r2SCAN+rVV10 predicts that palladium at the copper position (Pd$_\text{Cu}$) in 2H-CuAlO$_{2}$ (space group P6$_{3}$/mmc) (1-in-8 replacement) has a total spin magnetic moment of the cell of 1 Bohr magnetons and a highest spin magnetic moment among all atomic sites of 0.345 Bohr magnetons.